Within TM, ordered PdGe0.2Si0.8 (P4/mmm) (same cell size and shape as Ru5GeSi4) (remark: doubtful) is found to have a density of states within about 0.2 eV of the Fermi level of 0.301 states/eV per atom.
V4TiC4 (I4/m) was studied in LDA, where its density of states within about 0.2 eV of the Fermi level equals 0.588 states/eV per atom.
Within HSE12, MnPd5P (P4/mmm) is found to have a density of states within about 0.2 eV of the Fermi level of 0.192 states/eV per atom, a spin polarisation near the Fermi level of 31.51 % and a largest spin moment on one atom of 4.581 μB.
Within r²SCAN, Y2CuGa (P4/mmm) is found to have a density of states within about 0.2 eV of the Fermi level of 0.596 states/eV per atom, a mean Fermi velocity of 4.211 10⁵ m/s, a Drude plasma energy (mean over directions) of 3.937 eV, a Drude plasma energy (in the basal plane) of 4.001 eV, a Drude plasma energy (along c) of 3.806 eV and a resistivity times mean free path, ρλ (mean over directions) of 15.61 10⁻¹⁶ Ω m².
L12 Pt3Ag (+2.4% (001) biaxial strain) was studied in PBEsol+SOC, where its density of states within about 0.2 eV of the Fermi level equals 1.010 states/eV per atom and its mean Fermi velocity equals 3.473 10⁵ m/s.
MoCu2 (C2/c) was studied in AM05, where its density of states within about 0.2 eV of the Fermi level equals 0.677 states/eV per atom.
Nb2Zn (I4/mmm) was studied in LDA, where its density of states within about 0.2 eV of the Fermi level equals 0.885 states/eV per atom and its mean Fermi velocity equals 2.886 10⁵ m/s.
MgZr2C (R-3m) was studied in r²SCAN+SOC, where its density of states within about 0.2 eV of the Fermi level equals 0.416 states/eV per atom and its mean Fermi velocity equals 3.721 10⁵ m/s.